The reaction H* → H(g) (desorption of a radical) at a surface Al atom on otherwise bare AlAs(110) (one As neighbor left uncapped, A_cell = 1.36 nm²) was studied in r²SCAN+rVV10, where its length of the Al-H bond before it breaks equals 1.58 Å.